At the RPBE + harmonic transition-state theory on rescaled rev-vdW-DF2 geometries and vibrations level, inward diffusion of O at the Si-terminated MnP-type RhSi(011) surface (axes b < a < c, the most weakly bound atom of an adsorbed layer of 5.1 O atoms/nm² (4 per cell), with the others left on the surface, from its most stable site on the surface to that up to 2.15 Å deep) (remark: not checked against measurements; metastable, as a structure with a displaced host atom lies lower; the saddle leads to a state with a displaced host atom) shows a log₁₀(k/s⁻¹) at 200 °C of -6.2, a log₁₀(k/s⁻¹) at 300 °C of -2.9 and a log₁₀(k/s⁻¹) at 400 °C of -0.5.